Relaxed structures from a DFT study of interstitial Au in GaAl7N8 (Cm)

They can include metastable forms and reference structures, such as a clean host or a free molecule. Learned potentials proposed many of the starting structures, and made any amorphous part.

A periodic cell (Al28AuGa4N32, charge -2, atomic moments summing to 0.5 μB), relaxed in r2SCAN with forces of up to 0.28 eV/Å left:
65
Lattice="-5.0094 -6.2314 -5.3961 5.0094 -6.2314 5.3961 -5.0098 -6.2314 5.3975" pbc="T T T"
Al -5.019 -7.666 -2.682
N -4.412 -9.316 -1.911
Al -2.529 -9.355 -1.837
N -4.103 -6.356 -1.702
Al -2.247 -6.366 -1.701
Al -2.114 -2.953 -1.695
N -6.889 -9.212 -0.074
Ga -4.995 -9.215 -0.092
N -1.972 -9.362 -0.022
Al 0.031 -9.43 0.047
Ga -0.028 -6.264 0.123
N -1.931 -6.233 0.131
Al -0.009 -3.059 0.126
Ga -0.055 -12.305 0.162
N -1.866 -3.117 0.157
Al -7.072 -10.897 0.725
N -4.752 -10.93 0.744
Al -2.733 -10.926 0.846
N 0.595 -7.872 0.947
Al -2.52 -7.81 0.936
N -4.393 -7.712 0.935
Al -2.544 -4.666 0.95
N 0.606 -4.638 0.94
N 0.586 -1.512 0.955
Au -0.997 -10.907 2.64
N -6.903 -14.097 2.656
Al -5.058 -14.121 2.663
N -1.967 -13.971 2.72
N -6.918 -10.909 2.731
Al -4.951 -10.916 2.714
N -3.133 -10.895 2.691
Al 1.174 -10.833 2.652
Al 0.007 -7.891 2.724
N -1.956 -7.827 2.734
Al -5.028 -7.664 2.693
N -1.937 -4.663 2.741
Al -0.046 -4.661 2.704
N 0.543 -6.24 3.51
Al 2.433 -6.231 3.53
N -4.444 -15.603 3.599
Al -2.55 -15.555 3.597
Al -2.76 -12.488 3.621
Al -2.734 -9.329 3.631
N 1.038 -9.148 3.645
N -4.422 -6.181 3.612
Al -2.54 -6.237 3.615
N -4.688 -12.612 3.653
N -4.738 -9.202 3.69
Ga -0.05 -9.428 5.231
Al 0.006 -12.412 5.325
N -1.856 -6.349 5.337
Al 0 -6.341 5.305
N 2.881 -6.253 5.329
N -1.964 -12.444 5.362
N -2.07 -9.331 5.402
N -3.912 -17.045 6.112
Al -2.522 -14.004 6.283
Al -2.523 -10.898 6.293
N 0.576 -10.93 6.325
Al -2.545 -7.771 6.307
N 0.569 -7.816 6.304
Al 2.444 -7.789 6.313
N -1.857 -13.908 8.011
N -1.927 -10.906 8.083
Al -0.029 -10.907 8.106

A periodic cell (Al28AuGa4N32, atomic moments summing to 0.7 μB), relaxed in r2SCAN with forces of up to 0.23 eV/Å left:
65
Lattice="-5.0094 -6.2314 -5.3961 5.0094 -6.2314 5.3961 -5.0098 -6.2314 5.3975" pbc="T T T"
Al -5.049 -7.714 -2.765
N -4.637 -9.34 -1.966
Al -7.286 -9.338 -1.947
Al -2.749 -9.307 -1.918
N -4.434 -6.228 -1.79
Al -2.541 -6.249 -1.783
Au -0.987 -9.995 -0.413
N -2.049 -12.468 0.015
N -7.034 -9.333 0.004
Ga -4.921 -9.325 -0.004
N -2.871 -9.276 0.024
N -1.986 -6.272 0.014
Ga -0.017 -6.293 0.004
N -1.927 -3.121 0.02
Al -0.024 -3.107 -0.002
Al -2.527 -4.683 0.887
N 0.574 -4.654 0.868
N 0.59 -1.569 0.88
Al -7.252 -11.021 0.991
N -4.658 -11.019 0.979
Al -2.758 -10.953 0.973
N -4.639 -7.653 0.984
Al -2.71 -7.72 0.95
N 0.803 -7.743 0.971
N 0.895 -10.966 1.056
N -1.891 -13.943 2.644
N -1.894 -4.74 2.65
Al -0.035 -4.732 2.628
N -6.954 -14.023 2.679
Al -5.009 -14.031 2.694
N -1.935 -10.896 2.673
Al 0.006 -10.894 2.686
N -1.915 -7.801 2.654
Al 0.001 -7.806 2.659
N -6.894 -10.913 2.819
Al -5.044 -10.92 2.798
Al -5.047 -7.77 2.781
N -4.155 -15.52 3.447
N -4.404 -12.487 3.573
Al -2.516 -12.453 3.581
N -4.419 -9.342 3.599
Al -2.522 -9.339 3.568
N 0.589 -9.342 3.562
Al 2.48 -9.347 3.628
N -4.379 -6.226 3.56
Al -2.5 -6.248 3.579
N 0.562 -6.238 3.578
Al 2.45 -6.219 3.6
N -1.908 -12.394 5.349
N -1.892 -6.295 5.349
Ga -5.006 -18.62 5.4
Al -3.938 -15.546 5.43
Al -0.041 -12.388 5.379
N -1.987 -9.34 5.367
Ga -0.042 -9.348 5.394
Al -0.029 -6.3 5.36
Al -2.555 -10.889 6.248
N 0.596 -10.914 6.315
Al -2.535 -7.79 6.265
N 0.58 -7.776 6.303
Al 2.461 -7.803 6.29
Al -2.299 -13.882 6.381
N -1.987 -10.904 8.037
Al 0.017 -10.875 8.117
N -1.903 -14.012 8.19

A periodic cell (Al28AuGa4N32, charge +4, atomic moments summing to 0.8 μB), relaxed in r2SCAN with forces of up to 0.14 eV/Å left:
65
Lattice="-5.0094 -6.2314 -5.3961 5.0094 -6.2314 5.3961 -5.0098 -6.2314 5.3975" pbc="T T T"
Al -5.035 -7.774 -2.696
N -4.43 -9.348 -1.884
Al -2.537 -9.345 -1.873
N -4.411 -6.188 -1.874
Al -2.53 -6.22 -1.83
Al -1.587 -3.087 -1.672
Ga -4.925 -9.454 -0.08
Al -0.191 -9.406 -0.102
N -2.063 -9.38 -0.048
N -2.003 -6.22 -0.01
Ga -0.016 -6.227 -0.005
N -7.006 -9.334 0.068
N -1.807 -3.109 0.109
Al 0.1 -3.137 0.179
Al -7.48 -11.069 0.822
Al -2.58 -7.797 0.809
N -4.576 -7.729 0.834
N -4.439 -10.984 0.88
Al -2.566 -10.944 0.863
N 0.568 -10.878 0.891
N 0.638 -4.709 0.95
Al -2.49 -4.646 0.935
N 0.633 -1.555 0.938
N 0.177 -7.898 0.972
Au 1.677 -9.073 1.911
Al -4.928 -11.002 2.646
N -6.927 -13.998 2.686
Al -5.039 -14.033 2.691
N -1.915 -14.022 2.724
Al -0.178 -10.974 2.652
N -6.897 -10.866 2.661
N -2.044 -10.934 2.664
N -2.281 -7.776 2.686
Al -4.639 -7.727 2.727
Al -0.387 -7.68 2.744
Al -0.025 -4.691 2.704
N -1.917 -4.648 2.738
N 0.244 -9.302 3.435
N -4.466 -15.57 3.595
Al -2.581 -15.547 3.589
N -4.419 -12.5 3.58
Al -2.531 -12.497 3.6
N -4.577 -9.392 3.639
Al -2.58 -9.413 3.611
N 0.534 -6.272 3.564
Al 2.454 -6.216 3.578
N -4.425 -6.141 3.592
Al -2.571 -6.147 3.617
N -1.813 -12.374 5.333
Al 0.101 -12.288 5.282
N -1.886 -6.301 5.348
N -1.983 -9.358 5.37
Ga 0.003 -9.314 5.391
Al 0.011 -6.29 5.365
N 3.011 -6.254 5.381
Ga 4.931 -6.292 5.369
Al -1.553 -13.888 6.255
Al -2.49 -10.926 6.301
N 0.641 -10.871 6.309
Al -2.497 -7.803 6.296
N 0.608 -7.771 6.317
Al 2.492 -7.798 6.327
N -1.711 -13.942 8.139
N -1.925 -10.911 8.081
Al -0.04 -10.87 8.073

A periodic cell (Al28AuGa4N32, charge +3, atomic moments summing to 1.6 μB), relaxed in r2SCAN with forces of up to 0.20 eV/Å left:
65
Lattice="-5.0094 -6.2314 -5.3961 5.0094 -6.2314 5.3961 -5.0098 -6.2314 5.3975" pbc="T T T"
Al -4.97 -7.792 -2.697
Al -7.327 -9.368 -1.981
Al -2.524 -9.368 -1.857
N -4.443 -9.369 -1.842
Al -2.463 -6.291 -1.756
N -4.36 -6.307 -1.73
Al -2.454 -3.137 -1.734
N -1.93 -12.458 0.036
N -7.049 -9.369 -0.01
Ga -4.963 -9.366 0.007
N -2.483 -9.367 0.013
N -1.929 -6.278 0.036
Ga 0.016 -6.239 0.016
N -1.865 -3.136 0.044
Al 0.034 -3.136 0.048
Al -2.713 -11.042 0.932
Al -2.713 -7.692 0.933
Al -2.471 -4.694 0.903
N 0.649 -4.674 0.94
N 0.646 -1.597 0.94
Al -7.279 -11.013 0.996
N -4.57 -10.988 0.983
N 0.762 -10.945 0.974
N 0.763 -7.788 0.973
N -4.569 -7.746 0.985
Au -0.785 -9.367 1.23
N -6.869 -14.051 2.724
Al -4.968 -14.045 2.712
N -1.835 -13.992 2.678
N -1.876 -10.913 2.702
N -1.875 -7.821 2.701
N -1.833 -4.742 2.678
Al 0.042 -4.714 2.699
Al 0.128 -11.006 2.841
N -6.892 -10.94 2.796
Al -5.012 -10.931 2.803
Al -5.011 -7.804 2.803
Al 0.129 -7.728 2.84
N -4.248 -15.598 3.504
N -4.357 -12.496 3.59
Al -2.478 -12.51 3.62
N -4.397 -9.368 3.639
N 0.657 -9.367 3.609
N -4.357 -6.238 3.591
Al -2.477 -6.226 3.619
Al 2.551 -6.21 3.639
Al -2.518 -9.366 3.669
N 0.654 -6.198 3.666
Al -3.933 -15.6 5.265
N -1.885 -12.439 5.399
Al -0.004 -12.439 5.424
N -1.922 -9.365 5.425
Ga -4.994 -6.261 5.413
N -1.884 -6.296 5.398
Al -0.004 -6.297 5.422
Ga 0.017 -9.369 5.457
N 0.651 -10.96 6.333
Al -2.479 -10.908 6.325
Al -2.483 -7.824 6.327
N 0.65 -7.776 6.333
Al 2.537 -7.81 6.298
Al -2.27 -13.955 6.393
N -1.857 -10.913 8.118
Al 0.044 -10.921 8.108
N -1.883 -14.028 8.193

A periodic cell (Al28AuGa4N32, charge +3, atomic moments summing to 1.6 μB), relaxed in r2SCAN with forces of up to 0.15 eV/Å left:
65
Lattice="-5.0094 -6.2314 -5.3961 5.0094 -6.2314 5.3961 -5.0098 -6.2314 5.3975" pbc="T T T"
Al -5.039 -7.771 -2.721
Al -2.728 -9.453 -1.897
Al -7.332 -9.362 -1.902
N -4.585 -9.377 -1.868
N -4.436 -6.262 -1.777
Al -2.564 -6.245 -1.789
Al -2.508 -3.155 -1.773
Au -0.826 -8.325 -0.58
N -7.082 -9.409 0.023
Ga -4.998 -9.386 0.018
N -2.525 -9.39 0.016
N -1.973 -6.313 0.032
N -1.895 -3.166 0.016
Al 0.003 -3.115 0.013
Ga -0.008 -0.017 0.012
N -4.499 -10.998 0.942
Al -2.526 -4.685 0.922
N 0.615 -1.607 0.93
Al -7.35 -11.104 1.013
Al -2.584 -11 0.953
N 0.752 -11.015 0.995
N -4.61 -7.752 0.972
Al -2.754 -7.779 1.044
N 0.723 -7.813 0.959
N 0.636 -4.609 0.958
Al -4.919 -14.002 2.574
N -6.917 -14.074 2.727
N -1.908 -14.006 2.669
Al -5.005 -10.911 2.748
N -1.898 -10.922 2.688
Al 0.001 -10.933 2.703
N -1.922 -7.828 2.701
Al -0.018 -7.839 2.724
N -1.923 -4.744 2.691
Al -0.049 -4.744 2.689
N -6.878 -10.957 2.784
Al -5.054 -7.811 2.794
N 0.617 -9.389 3.55
N -4.309 -15.616 3.557
N -4.368 -12.482 3.555
Al -2.471 -12.47 3.588
N -4.409 -9.369 3.619
Al -2.509 -9.384 3.602
N -4.395 -6.251 3.586
Al -2.508 -6.28 3.62
N 0.583 -6.261 3.573
Al 2.478 -6.255 3.613
N -1.918 -12.446 5.385
Al -0.034 -12.444 5.392
Ga -4.909 -12.336 5.415
N -1.943 -9.384 5.394
Ga -0.005 -9.389 5.375
N -1.867 -6.33 5.398
Al 0.013 -6.295 5.356
N 3.055 -6.24 5.402
Al -3.966 -15.745 5.481
N 0.65 -7.798 6.25
N 0.608 -10.96 6.328
Al -2.483 -10.911 6.306
Al -2.518 -7.854 6.268
Al 2.529 -7.822 6.266
Al -2.307 -13.959 6.36
Al -0.016 -10.961 8.104
N -1.919 -10.932 8.111
N -1.922 -14.047 8.162

A periodic cell (Al28AuGa4N32, charge +2, atomic moments summing to 0.8 μB), relaxed in r2SCAN with forces of up to 0.17 eV/Å left:
65
Lattice="-5.0094 -6.2314 -5.3961 5.0094 -6.2314 5.3961 -5.0098 -6.2314 5.3975" pbc="T T T"
Al -5.243 -7.67 -2.772
N -5.235 -9.333 -1.877
Al -7.367 -9.34 -1.826
N -4.45 -6.246 -1.816
Al -2.514 -6.229 -1.789
Al -2.496 -3.114 -1.79
Au -3.398 -8.913 -1.288
N -6.916 -12.466 0.047
Ga -0.029 -12.466 0.012
Al -5.019 -12.435 -0.003
N -1.97 -12.428 -0.015
N -1.745 -9.321 0.041
N -1.955 -6.239 -0.001
Ga -0.016 -6.207 0.03
N -1.891 -3.102 0.007
Al 0.012 -3.112 0.034
N -7.181 -9.348 0.075
Ga -5.277 -9.377 0.235
Al -2.506 -4.666 0.842
Al -2.492 -10.896 0.927
Al -7.569 -10.966 0.967
N -4.415 -10.922 0.959
N 0.588 -10.915 0.967
N -4.42 -7.764 0.971
Al -2.461 -7.75 0.979
N 0.617 -7.75 0.978
N 0.62 -4.631 0.969
N 0.591 -1.581 0.965
N -2.125 -13.923 2.644
N -6.782 -14.015 2.705
Al -4.744 -13.912 2.661
N -6.916 -10.916 2.725
N -1.904 -10.867 2.714
Al -0.015 -10.881 2.734
N -1.875 -7.807 2.743
Al 0.014 -7.773 2.749
N -2.067 -4.753 2.668
Al -0.151 -4.744 2.655
Al -5.023 -10.889 2.751
Al -5.028 -7.816 2.766
Al -6.328 -15.698 3.494
N -4.463 -15.605 3.579
N -4.392 -12.4 3.619
Al -2.525 -12.383 3.626
N -4.423 -9.354 3.634
Al -2.525 -9.341 3.622
N 0.627 -9.336 3.567
N -4.346 -6.321 3.623
N 0.591 -6.176 3.6
Al 2.513 -6.201 3.584
Al -2.487 -6.293 3.653
N -1.907 -12.462 5.398
Al -0.015 -12.477 5.383
N -1.974 -9.353 5.421
Ga -0.032 -9.35 5.381
Al -4.771 -15.554 5.515
N 0.644 -10.948 6.221
Al 2.463 -7.77 6.22
Al -2.482 -10.911 6.33
Al -2.516 -7.806 6.322
N 0.59 -7.746 6.253
Al -2.531 -13.951 6.359
Al 0.266 -11.094 7.999
N -1.678 -11.016 8.036
N -1.905 -14.016 8.126

A periodic cell (Al28AuGa4N32, charge +1), relaxed in r2SCAN with forces of up to 0.38 eV/Å left:
65
Lattice="-5.0094 -6.2314 -5.3961 5.0094 -6.2314 5.3961 -5.0098 -6.2314 5.3975" pbc="T T T"
Al -4.991 -7.752 -2.729
N -4.357 -9.284 -1.864
Al -2.471 -9.311 -1.842
N -4.379 -6.213 -1.839
Al -2.482 -6.182 -1.849
N -1.893 -9.365 -0.058
N -6.987 -9.307 -0.066
Al -4.957 -6.18 -0.058
N -1.93 -6.137 -0.062
N -1.874 -3.072 -0.053
Ga -4.984 -9.31 -0.038
N -6.865 -12.411 0.091
Al -4.998 -12.405 0.077
Al -2.235 -7.751 0.784
N 0.374 -7.784 0.801
N -4.375 -10.861 0.924
Al -2.49 -10.873 0.877
Al -7.498 -10.844 0.908
N 0.638 -10.833 0.896
N -4.182 -7.712 0.856
Al -2.485 -4.62 0.872
N 0.64 -4.604 0.909
N 0.631 -1.55 0.894
Au -5.883 -7.528 2.084
N -1.844 -10.944 2.631
Al 0.018 -10.93 2.649
N -1.853 -4.567 2.632
N -6.884 -13.977 2.696
Al -4.994 -13.983 2.68
N -1.875 -13.995 2.655
N -6.887 -10.815 2.7
Al -4.963 -10.815 2.698
N -1.922 -7.77 2.724
Al 0.172 -7.754 2.703
N 2.276 -7.742 2.716
Al 0.007 -4.564 2.661
Al -3.806 -7.792 2.843
N -4.411 -15.554 3.546
Al -2.514 -15.531 3.525
Al -2.488 -12.451 3.521
N -4.375 -12.417 3.504
N 0.461 -9.399 3.601
Al 2.374 -9.364 3.624
N -4.133 -6.132 3.619
N 0.404 -6.103 3.643
Al 2.321 -6.12 3.637
Al -2.227 -9.488 3.681
N -4.16 -9.397 3.658
Al -2.207 -6.05 3.673
Al -5.033 -15.61 5.318
N -1.935 -12.435 5.326
Ga -5.021 -12.343 5.31
N 3.071 -6.192 5.345
Al -4.955 -9.306 5.366
Ga -4.975 -6.201 5.357
N -1.896 -9.325 5.483
Ga 0.021 -9.316 5.471
Al -2.78 -14.007 6.102
Al -2.487 -10.898 6.306
N 0.638 -10.924 6.314
Al 2.55 -7.753 6.26
Al -2.488 -7.749 6.313
N 0.664 -7.715 6.309
N -1.889 -10.912 8.103
Al 0.048 -10.927 8.094

A periodic cell (Al28AuGa4N32, charge +1), relaxed in r2SCAN with forces of up to 0.29 eV/Å left:
65
Lattice="-5.0094 -6.2314 -5.3961 5.0094 -6.2314 5.3961 -5.0098 -6.2314 5.3975" pbc="T T T"
Al -5.013 -7.795 -2.624
N -4.38 -9.361 -1.831
Al -2.49 -9.317 -1.82
N -4.412 -6.221 -1.793
Al -2.51 -6.218 -1.809
N -7.025 -9.331 0.031
Ga -5.001 -9.302 -0.015
N -1.906 -9.281 -0.036
Al -0.037 -9.269 -0.032
N -1.956 -6.23 -0.014
Ga -0.013 -6.221 -0.008
N -1.865 -3.187 -0.024
Au -5.892 -11.802 0.088
N -4.195 -10.888 0.946
Al -2.504 -7.766 0.892
N 0.597 -7.799 0.915
N -4.391 -7.748 0.904
Al -2.509 -4.69 0.889
N 0.623 -4.654 0.919
Al -7.81 -10.778 1.021
Al -2.274 -10.804 0.953
N 0.356 -10.8 0.97
N 0.431 -1.651 0.964
N -6.914 -13.992 2.66
Al -4.989 -14.005 2.666
N -6.95 -10.883 2.706
Al -5.003 -10.906 2.697
Al -5.031 -7.834 2.654
N -1.909 -7.759 2.699
Al 0.014 -7.767 2.701
N -1.914 -4.686 2.701
Al 0.03 -4.7 2.71
N -1.868 -14.029 2.809
N -1.913 -10.885 2.777
Al -0.048 -10.883 2.792
Al 2.728 -6.214 3.425
N -4.403 -12.458 3.549
N 0.807 -6.255 3.51
N -4.583 -6.223 3.457
Al -2.679 -6.235 3.5
N -4.424 -15.565 3.595
Al -2.532 -15.592 3.62
Al -2.513 -12.457 3.626
N -4.412 -9.343 3.586
Al -2.518 -9.309 3.608
N 0.615 -9.318 3.572
Al 2.509 -9.336 3.611
N -1.904 -12.44 5.415
Al 0 -12.448 5.404
Al -5.009 -9.405 5.375
N -1.959 -9.294 5.404
Ga 0.007 -9.311 5.407
Al 1.157 -6.401 5.353
N -2.72 -6.256 5.368
N 3.011 -6.259 5.389
Ga -4.915 -6.239 5.377
Al -2.531 -13.987 6.291
Al -2.505 -10.877 6.278
N 0.615 -10.923 6.291
Al -2.665 -7.833 6.335
Al 2.761 -7.951 6.41
N 0.847 -7.874 6.378
N -1.877 -10.826 8.046
Al -0.01 -10.841 8.044
N -1.884 -14.071 8.052

A periodic cell (Al28AuGa4N32, atomic moments summing to 0.7 μB), relaxed in r2SCAN with forces of up to 0.13 eV/Å left:
65
Lattice="-5.0094 -6.2314 -5.3961 5.0094 -6.2314 5.3961 -5.0098 -6.2314 5.3975" pbc="T T T"
Ga -5.032 -6.26 -5.268
Al -4.998 -7.86 -2.668
N -4.172 -9.279 -1.766
N -4.441 -6.253 -1.834
Al -2.55 -6.224 -1.836
Al -2.508 -3.139 -1.817
Al -2.252 -9.223 -1.694
Al -5.031 -6.314 -0.054
Al -4.987 -12.464 0.007
N -6.977 -9.369 -0.022
Ga -5.007 -9.376 -0.031
N -2.037 -6.237 -0.035
Ga 0.017 -6.202 0.039
N -1.94 -3.141 0.001
N -1.929 -12.484 0.127
N -1.897 -9.353 0.124
Al -0.027 -9.335 0.108
Al -2.768 -4.65 0.809
Al -7.509 -10.916 0.905
N -4.421 -10.941 0.941
N 0.624 -10.878 0.948
N -4.413 -7.78 0.929
Al -2.535 -7.788 0.939
N 0.621 -7.814 0.946
Al -2.53 -10.916 0.956
N 0.606 -1.636 0.956
Au -0.988 -5.27 2.342
N -1.911 -14.087 2.741
N -6.902 -13.957 2.671
Al -5.044 -13.954 2.704
N -6.922 -10.917 2.696
Al -5.029 -10.92 2.717
N -1.911 -10.921 2.737
Al -0.017 -10.907 2.719
Al -5.038 -7.875 2.687
N -1.966 -7.802 2.744
Al 0.016 -7.726 2.723
N -2.913 -4.608 2.74
Al 1.117 -4.644 2.734
N 0.614 -9.337 3.53
N -4.39 -12.452 3.573
Al -2.502 -12.491 3.597
N -4.436 -9.38 3.602
Al -2.544 -9.37 3.603
N -4.636 -6.343 3.648
N -4.661 -15.476 3.69
Al -2.718 -15.515 3.66
Al 2.76 -6.365 3.697
Al -2.74 -6.296 3.687
N 0.869 -6.329 3.734
Ga -0.024 -9.262 5.335
N -1.886 -12.559 5.362
Al -4.991 -9.383 5.413
N -1.927 -9.279 5.36
N -1.927 -6.24 5.394
Al -2.211 -10.919 6.175
N 0.339 -10.942 6.202
N -4.101 -10.831 6.188
Al -2.51 -14.046 6.306
Al -2.518 -7.794 6.31
Al 2.501 -7.828 6.347
N 0.618 -7.762 6.352
N -1.884 -14.099 8.068
N -1.958 -10.912 8.131
Al 0.142 -10.905 8.123

A periodic cell (Al28AuGa4N32, atomic moments summing to 0.7 μB), relaxed in r2SCAN with forces of up to 0.20 eV/Å left:
65
Lattice="-5.0094 -6.2314 -5.3961 5.0094 -6.2314 5.3961 -5.0098 -6.2314 5.3975" pbc="T T T"
Al -4.731 -7.924 -2.799
N -4.359 -9.441 -1.82
Al -2.515 -9.444 -1.792
N -4.456 -6.239 -1.818
Al -2.37 -6.239 -1.817
Ga -5.043 -9.356 -0.036
N -1.901 -9.362 -0.012
N -6.982 -9.314 -0.047
N -1.901 -3.115 -0.012
Al -4.747 -6.239 0.143
N -2.194 -6.239 0.108
Ga -0.183 -6.237 0.086
Al -7.535 -10.891 0.786
N 0.632 -10.875 0.786
N 0.629 -1.604 0.785
N -4.449 -10.924 0.916
Al -2.483 -10.929 0.938
Al -2.526 -7.861 0.941
N 0.607 -7.798 0.9
N 0.608 -4.677 0.901
Al -2.525 -4.617 0.94
N -4.384 -7.851 0.951
N -1.612 -14.165 2.638
N -7.162 -14.143 2.606
N -7.16 -10.799 2.607
N -1.61 -10.773 2.638
Al 0.28 -10.784 2.597
Al -5.264 -14.121 2.651
Al -5.257 -10.825 2.653
Al -5.017 -7.8 2.698
N -1.9 -7.806 2.708
Al -0.01 -7.778 2.694
N -1.903 -4.671 2.708
Al -0.012 -4.699 2.694
Au -3.489 -12.477 2.96
N -4.385 -6.239 3.517
N -4.444 -15.558 3.557
Al -2.498 -15.544 3.556
N -5.451 -12.472 3.617
Al -1.369 -12.464 3.628
N -4.443 -9.384 3.556
Al -2.497 -9.396 3.555
N 0.652 -9.268 3.577
Al 2.497 -9.267 3.604
Al -2.495 -6.239 3.564
N 0.588 -6.238 3.582
Al 2.486 -6.24 3.571
N -1.973 -9.395 5.349
Al -5.012 -15.559 5.357
Al -5.012 -9.383 5.355
Ga -0.033 -9.357 5.359
N -1.898 -6.239 5.364
Al 0.002 -6.239 5.38
N 3.036 -6.239 5.366
N -1.67 -12.47 5.474
Al -2.528 -7.818 6.181
Al -2.476 -13.985 6.265
Al -2.475 -10.956 6.267
N 0.626 -10.859 6.35
N 0.557 -7.787 6.31
Al 2.525 -7.78 6.332
N -1.894 -14 8.076
N -1.896 -10.942 8.078
Al -0.009 -10.909 8.096
Ga -0.032 -12.469 10.738

A periodic cell (Al28AuGa4N32, charge -1), relaxed in r2SCAN with forces of up to 0.15 eV/Å left:
65
Lattice="-5.0094 -6.2314 -5.3961 5.0094 -6.2314 5.3961 -5.0098 -6.2314 5.3975" pbc="T T T"
Al -4.977 -7.701 -2.641
N -4.386 -9.342 -1.871
Al -2.501 -9.375 -1.805
N -4.054 -6.399 -1.659
Al -2.195 -6.397 -1.676
Al -2.163 -2.982 -1.674
Ga -5.013 -9.251 -0.064
N -1.995 -12.442 0.011
N -1.931 -9.387 0.014
N -6.916 -9.253 -0.035
Al -4.964 -6.228 -0.032
Ga 0.026 -12.396 0.061
Al -0.015 -3.084 0.149
Ga -0.001 -6.268 0.156
N -1.904 -6.249 0.162
N -1.873 -3.118 0.172
Al -7.167 -10.921 0.754
N -4.72 -10.945 0.764
Al -2.763 -10.906 0.866
N 0.619 -7.885 0.973
N -4.378 -7.756 0.961
Al -2.497 -7.832 0.96
Al -2.518 -4.682 0.971
N 0.642 -4.642 0.965
N 0.612 -1.541 0.978
N -6.869 -14.127 2.664
Al -5.024 -14.125 2.692
Au -1.012 -10.951 2.686
N -6.933 -10.925 2.738
Al -4.951 -10.92 2.728
N -3.128 -10.88 2.708
Al 1.158 -10.919 2.716
Al -5.031 -7.701 2.707
Al -0.005 -4.681 2.733
N -1.926 -13.983 2.754
N -1.914 -7.858 2.755
Al 0.038 -7.893 2.751
N -1.9 -4.681 2.758
N -4.412 -15.619 3.609
Al -2.52 -15.572 3.609
Al -2.738 -12.494 3.647
Al -2.762 -9.317 3.646
Al -2.498 -6.262 3.609
N 0.589 -6.258 3.565
N -4.38 -6.211 3.582
Al 2.482 -6.226 3.59
N -4.675 -12.611 3.679
N -4.727 -9.213 3.724
N 0.974 -9.217 3.678
Ga 0.023 -9.375 5.34
Al -0.014 -6.33 5.337
Al -4.959 -15.651 5.44
N -1.927 -12.466 5.387
N -1.983 -9.365 5.378
N -1.869 -6.355 5.36
N -4.026 -17.107 6.152
Al -2.505 -14.014 6.316
Al -2.482 -10.917 6.311
N 0.595 -10.943 6.332
Al -2.511 -7.814 6.317
N 0.621 -7.777 6.338
Al 2.501 -7.771 6.355
N -1.866 -13.931 8.063
N -1.896 -10.92 8.106
Al -0.003 -10.919 8.114

A periodic cell (Al28AuGa4N32, charge -1), relaxed in r2SCAN with forces of up to 0.26 eV/Å left:
65
Lattice="-5.0094 -6.2314 -5.3961 5.0094 -6.2314 5.3961 -5.0098 -6.2314 5.3975" pbc="T T T"
Al -3.925 -7.787 -2.647
Au -6.032 -7.788 -2.01
N -3.988 -9.562 -1.798
N -4.03 -6.005 -1.765
Al -2.141 -9.482 -1.737
Al -2.186 -6.075 -1.745
N -6.916 -12.379 -0.051
Ga -4.995 -9.271 -0.135
Al -4.977 -6.299 -0.13
N -7.067 -9.362 -0.01
N -1.923 -3.077 -0.01
Ga 0.004 -0.047 0.028
Al -0.007 -9.37 0.094
N -1.861 -9.345 0.115
N -1.907 -6.219 0.096
Ga -0.003 -6.2 0.101
Al -7.542 -10.898 0.907
N -4.399 -10.908 0.89
Al -2.518 -10.913 0.905
N 0.593 -10.913 0.933
N -4.385 -7.754 0.939
Al -2.506 -7.784 0.931
N 0.619 -7.817 0.93
Al -2.509 -4.647 0.907
N 0.597 -4.588 0.932
Al -4.886 -14.007 2.648
N -3.001 -14.039 2.593
N -6.854 -10.789 2.632
Al -5.02 -10.792 2.642
N -6.946 -14.006 2.691
N -1.925 -10.926 2.71
Al 0.035 -10.943 2.708
Al -5.013 -7.778 2.692
N -1.897 -7.785 2.721
Al -0.009 -7.779 2.7
N -1.923 -4.63 2.71
Al 0.035 -4.611 2.709
N 0.616 -9.336 3.504
N 0.58 -6.219 3.544
N -4.707 -15.697 3.65
Al -2.789 -15.656 3.598
Al -2.758 -12.38 3.598
N -4.659 -12.334 3.612
N -4.412 -9.308 3.598
Al -2.521 -9.345 3.574
Al 2.504 -9.323 3.564
N -4.379 -6.256 3.568
Al -2.498 -6.215 3.574
Al 2.477 -6.231 3.561
N -1.951 -9.405 5.346
Ga -0.032 -9.433 5.311
Al -0.035 -6.148 5.316
N -1.995 -12.431 5.389
Al -4.986 -9.289 5.418
N 3.027 -6.254 5.383
N 0.338 -7.754 6.12
Al -2.286 -7.774 6.16
Al 2.271 -7.788 6.192
Al -2.511 -14.009 6.296
N 0.618 -10.963 6.284
Al -2.528 -10.898 6.303
N -4.188 -7.814 6.257
N -1.841 -11.01 8.026
Al -0.01 -11.013 8.038
N -1.899 -14.006 8.086
